Calculated properties

| Crystal | Space group | Theory | min. optical phonon freq. at Γ (imag. as negative) [cm-1] |
|---|---|---|---|
| cubic tungsten trioxide | - | PET-OMat-S (machine-learned potential) | 87.12 |
| InGa2As2Sb | Imm2 | PBEsol | 44.26 |